Calculated properties

* hydrogenated a-C containing 36 atom % H (C$_{96}$H$_{54}$ supercell), reaction C-C + HBr → C-Br + H-C of one molecule with one C-C bond, a single C–C bond, 1.55 Å, chosen for a low product, whose attacked C has 1 H and 2 C nearest neighbours and whose leaving C has 1 H and 3 C at angles of 103°, 114° and 117° to it: rev-vdW-DF2 on r2SCAN+rVV10 geometries (remark: the same calculation in r2SCAN+rVV10 missed its lab check on reaction energies; the glass is a bond-switching model; the molecule splits at another bond first) overall reaction energy from the free gas molecule and guest-free glass to the product (negative if downhill) 0.12 eV
* 4H-CSi in P6$_3$mc, C$_{\mathrm{i}}$–S$_{\mathrm{C}}$ pair, C site with quasi-cubic stacking, spin magnetic moments of 1 μB in the +3 charge state and 0 μB in the +2 charge state, with the +2 state in a metastable atomic configuration: r2SCAN meta-GGA (remark: the pair isn't bound at some charges; this method missed its lab check) (2+/3+) triple donor level above the valence band 0.34 eV, (2+/3+) triple donor level below the conduction band 2.27 eV
* F-modified GaN(0001) surface (3 F per 4 top Ga) after exchanging 3.8 N per nm² for 3 F each, removal of one surface atom as GaF3(g), lateral cell area of 1.05 nm²: r2SCAN+rVV10 (remark: not checked against measurements; a rebuilt layer, which a real surface needn't reach; an upper bound; the polar slab has an unscreened field) energy required for removal at the least strongly held site found, any ligands being taken from the surface 3.03 eV
* aqueous-phase scission of the tin–oxygen bond in Sn(OH)$_2$F-OSn(OH)$_3$ (a molecular model for SnO$_2$) by the HF$_2$⁻ ion, 3 additional explicit H₂O, etchant at 1 mol L⁻¹, path starting with binding of the new group at the metal center: ωB97M-V/SMD//B3LYP-D4 (remark: this method missed its lab check; includes the metal's uptake of water; the metal may hold too few waters; forms with a further bridge, which can be much lower, were left out) electronic energy change from the isolated reactants to the product complex -233.9 kJ/mol